Task: estimate the RPA@r2SCAN result for tetragonal CaBeO2 (space group I-42d) (remark: doubtful: it includes the strain energy of another functional's geometry).
Answer: E_f -2.95 eV per atom